Crystal, Space group, System, Functional, Remark, Result
hexagonal Mn-Au compound MnAu3, P63/mmc, "(0001) surface, 7.0 Å slab", PBEsol+SOC, not the ground state, magnetic moment 1.18 μB/atom
rhombohedral Sr-Al compound SrAl, R-3m, "(11-20) surface, 11.2 Å slab", DFT-LDA, doubtful: it includes the strain energy of another functional's geometry, surface energy 0.74 J/m2
TiPt2Al, P4/mmm, "(110) surface, 8.0 Å film", r2SCAN+SOC, doubtful: it includes the strain energy of another functional's geometry, surface energy 1.82 J/m2
trigonal RbGeSbBr6, P312, "(11-20) surface, 7.2 Å slab", sX-LDA, -, ionization potential 6.81 eV
InCuSb, F-43m, -, DFT-LDA, doubtful, density of states within about 0.4 eV of the Fermi level 0.491 states/eV per atom
monoclinic potassium gold sulfide KAuS3, C2/c, "(001) surface, 6.9 Å slab", HSE06 hybrid DFT, -, computed band gap 2.97 eV
hexagonal zinc tungsten nitride ZnWN2, P63mc, -, MS1, doubtful: it includes the strain energy of another functional's geometry, formation energy -0.20 eV/atom
Ag3PSe4, I-42m, -, GGA-PBEsol, -, onset of strong absorption (10 per μm) 1.184 eV; reflectance at 589 nm 30.59 %; refractive index at 589 nm 3.303; extinction coefficient at 589 nm 0.720; refractive index at 193 nm 1.885; extinction coefficient at 193 nm 1.501
rhombohedral zirconium niobium carbide ZrNb3C4, R-3m, "Si-for-C substitution (next to 3 Nb and 3 Zr), 1/16 substitution", GGA-PBEsol, -, density of states within about 0.4 eV of the Fermi level 0.340 states/eV per atom
rhombohedral zinc bismuth manganese oxide ZnBi2MnO6, R3, "neutral H interstitial defect, 30 atoms per supercell", DFT-LDA, -, net spin moment of the cell 10 μB; largest spin moment on one atom 3.694 μB
orthorhombic titanium vanadium carbide TiV2C, Cmcm, "(010) surface, 13.0 Å slab", rMS-RPBEl, -, work function 3.70 eV
rhombohedral Sr-La-Ni compound SrLa2Ni9, R-3m, "neutral antisite Sr on the La sublattice, 36 atoms per supercell", BEEF-vdW, -, density of states within about 0.4 eV of the Fermi level 0.899 states/eV per atom; spin polarisation near the Fermi level -19.35 %; largest spin moment on one atom 0.249 μB